DFT results

Compound, System, Functional, Remark, Thermochemical reaction threshold ΔE(0 K) [eV]
gas-phase dipolar dissociation e⁻ + Co(OH) → Co⁺ + OH⁻ + e⁻, -, r2SCAN-D4//ωB97X-D3(BJ), not checked against measurements, 9.95
GeCl2(NiPr2) + Cl⁻ channel of DEA to gaseous GeCl3(NiPr2), -, ωB97M-V//ωB97X-D3(BJ), not checked against measurements, 0.22
the gas-phase dissociative ionization e⁻ + HfF2Cl → HfFCl⁺ + F + 2 e⁻, -, CCSD(T)//ωB97X-D3(BJ), not checked against measurements, 14.39
gas-phase dissociative ionization e⁻ + AlMe(OH)2 → Al(OH)2 + CH3⁺ + 2 e⁻, -, CCSD(T)//ωB97X-D3(BJ), not checked against measurements, 13.40
gas-phase ion-pair formation e⁻ + MoCp2Cl2 → MoCp2Cl⁺ + Cl⁻ + e⁻, -, r2SCAN-D4//ωB97X-D3(BJ), not checked against measurements; a ground state's spin is unsure, 5.60
the gas-phase dissociative electron attachment e⁻ + isoprene → CH3C(CH2)CCH2 + H⁻, "parent molecule: 2-methyl-1,3-butadiene", r2SCAN-D4//ωB97X-D3(BJ), not checked against measurements, 3.31
gas-phase ion-pair formation e⁻ + Ru(CO)4(thf) → Ru(CO)4⁻ + THF⁺ + e⁻, thf: tetrahydrofuran, B2GP-PLYP-D3(BJ)//ωB97X-D3(BJ), not checked against measurements, 8.07
the gas-phase dissociative electron attachment e⁻ + Zn(SH)2 → Zn(SH) + SH⁻, -, ωB97M-V//ωB97X-D3(BJ), not checked against measurements, 1.33
gas-phase EI fragmentation VO(OH) + e⁻ → [V(OH)]⁺ + O + 2e⁻, -, r2SCAN-D4//ωB97X-D3(BJ), not checked against measurements, 13.37
gas-phase dissociative electron attachment e⁻ + B(allyl)Me2 → BMe2 + allyl⁻, -, ωB97M-V//ωB97X-D3(BJ), not checked against measurements, 3.30
gas-phase dissociative ionization e⁻ + TeMe(NHMe) → Te(NHMe) + CH3⁺ + 2 e⁻, -, PBE0-D3(BJ)//ωB97X-D3(BJ), not checked against measurements, 12.08
formation of the Zr(OH)2⁺/O⁻ ion pair in electron collisions with free ZrO(OH)2 molecules, -, PBE0-D3(BJ)//ωB97X-D3(BJ), not checked against measurements, 12.06
gas-phase dissociative ionization e⁻ + SiHMeCl2 → SiHCl2 + CH3⁺ + 2 e⁻, -, PBE0-D3(BJ)//ωB97X-D3(BJ), not checked against measurements, 13.80
the gas-phase dissociative ionization e⁻ + La(SiH3)Cl2 → La(SiH3)Cl⁺ + Cl + 2 e⁻, -, CCSD(T)//ωB97X-D3(BJ), not checked against measurements, 11.07
gas-phase dissociative ionization e⁻ + GaMe(NEt2) → Ga(NEt2) + CH3⁺ + 2 e⁻, -, r2SCAN-D4//ωB97X-D3(BJ), not checked against measurements, 11.22
gas-phase dissociative electron attachment e⁻ + SnCl2(OMe2) → SnCl2⁻ + Me2O, -, r2SCAN-D4//ωB97X-D3(BJ), not checked against measurements, -0.91
the gas-phase ion-pair formation e⁻ + InF2(NH2) → InF(NH2)⁺ + F⁻ + e⁻, -, PBE0-D3(BJ)//ωB97X-D3(BJ), not checked against measurements, 8.99
electron-impact fragmentation of Si(SiH3)F3 gas into the anion SiF3⁻ and the cation SiH3⁺, -, r2SCAN-D4//ωB97X-D3(BJ), not checked against measurements, 9.46
HfH3 + Cl⁻ channel of DEA to gaseous HfH3Cl, -, PBE0-D3(BJ)//ωB97X-D3(BJ), not checked against measurements, 2.02
gas-phase dissociative electron attachment e⁻ + ZnEt(iBu) → ZnEt + iBu⁻, -, ωB97M-V//ωB97X-D3(BJ), not checked against measurements, 2.88
the gas-phase dissociative electron attachment e⁻ + CoOI → CoI + O⁻, -, ωB97M-V//ωB97X-D3(BJ), "not checked against measurements; unsure, as CCSD(T) disagrees", 2.30
gas-phase dissociative ionization e⁻ + InH(NMe2) → InH⁺ + NMe2 + 2 e⁻, -, B2GP-PLYP-D3(BJ)//ωB97X-D3(BJ), not checked against measurements, 9.06
In(OH)2 + F⁻ channel of DEA to gaseous InF(OH)2, -, ωB97M-V//ωB97X-D3(BJ), not checked against measurements, 1.26
the gas-phase dissociative ionization e⁻ + GeCl3(OMe) → GeCl3⁺ + OCH3 + 2 e⁻, -, ωB97M-V//ωB97X-D3(BJ), not checked against measurements, 12.06
formation of the TaO(OH)⁺/O⁻ ion pair in electron collisions with free TaO2(OH) molecules, -, B2GP-PLYP-D3(BJ)//ωB97X-D3(BJ), not checked against measurements, 12.86
ReH3 + H⁻ channel of DEA to gaseous ReH4, -, CCSD(T)//ωB97X-D3(BJ), not checked against measurements; a ground state's spin is unsure, 2.00
the gas-phase dissociative ionization e⁻ + CoI(CO) → Co(CO)⁺ + I + 2 e⁻, -, ωB97M-V//ωB97X-D3(BJ), not checked against measurements, 10.08
SbF4 + F⁻ channel of DEA to gaseous SbF5, -, PBE0-D3(BJ)//ωB97X-D3(BJ), not checked against measurements, 0.78
formation of the C2H4⁺/H⁻ ion pair in electron collisions with free C2H5 molecules, parent molecule: ethyl radical, PBE0-D3(BJ)//ωB97X-D3(BJ), not checked against measurements, 11.29
gas-phase dissociative ionization e⁻ + ReO2(NMe2) → ReO2 + NMe2⁺ + 2 e⁻, -, B2GP-PLYP-D3(BJ)//ωB97X-D3(BJ), "not checked against measurements; a ground state's spin is unsure; the ion is taken intact, though it has a lower isomer", 13.54
gas-phase ion-pair formation e⁻ + BMe2(NH3) → BMe(NH3)⁺ + CH3⁻ + e⁻, -, CCSD(T)//ωB97X-D3(BJ), not checked against measurements, 9.46
gas-phase dissociative ionization e⁻ + InCl2(NMe3) → InCl2 + NMe3⁺ + 2 e⁻, -, r2SCAN-D4//ωB97X-D3(BJ), not checked against measurements, 8.61